Formula & Space group & Case & Method & Remark & Calculated E_g (direct) [eV] & experiment \\
\hline
rhombohedral RbNaTlBi intermetallic & R3m, no. 160 & (11-20)-oriented surface, 5.3 Å thick layer & HSE06 hybrid DFT & - & 1.149 & - \\
(010) monoclinic cesium platinum oxide Cs4PtO4 surface & C2/m, no. 12 & 9.9 Å thick layer & HSE06 hybrid DFT & - & 0.308 & - \\
(100) orthorhombic ordered Cd0.2Hg0.8Te surface & Imm2, no. 44 & 9.2 Å thick layer & DFT (PBEsol) & doubtful: the cells may differ in a second way, such as a distortion that only some of them made, so their differences needn't come from the stated change & 0.748 & bulk Cd0.2Hg0.8Te (alloy, F-43m): band gap 0.16 eV (298 K, optical absorption) \\
trigonal magnesium lead selenide MgPb2Se3 & P-3m1, no. 164 & - & HSE12 & - & 1.132 & - \\
monoclinic Hf3Zr2S4Se6 & Cm, no. 8 & - & sX-LDA & - & 1.009 & - \\
Rb2NaLaF6 & I4/m & (100) surface, 6.3 Å film & r2SCAN meta-GGA & - & 6.385 & - \\
(110) tetragonal cesium gold bromide Cs3Au2Br surface & P4/mmm, no. 123 & 5.9 Å thick layer & HSE06 hybrid DFT & - & 2.775 & - \\
PbSbO2I & - & (110) film, about 11 Å thick (on the ordered crystal's own axes) & HISS & - & 3.625 & - \\